Computed values

a-InGaZnO4, O atom (neighbours Ga at 1.86 Å (which has 4 O), Zn at 1.97 Å (3 O), In at 2.06 Å (5 O); 2.23 Å from the defect) at an O vacancy (charge 0; the missing O was bonded to 2 Ga and 1 Zn; nearest metals In at 2.1 Å, Zn at 2.1 Å, Ga at 2.2 Å, Ga at 2.9 Å and In at 3.2 Å), 1 eV broadening, energy scale calibrated to ZnO's measured peak / r²SCAN with a full core hole (remark: such values missed their lab check; a learned potential made the glass) / onset of the O K-edge absorption (where the cross-section reaches 0.25 Mb) 531.40 eV / centroid of the O K-edge absorption (over 528 to 548 eV) 538.16 eV / peak energy of the O K-edge absorption (1st of 4 peaks) 533.5 eV / peak energy of the O K-edge absorption (2nd of 4 peaks) 536.7 eV / peak energy of the O K-edge absorption (3rd of 4 peaks) 543.7 eV / peak energy of the O K-edge absorption (4th of 4 peaks) 546.3 eV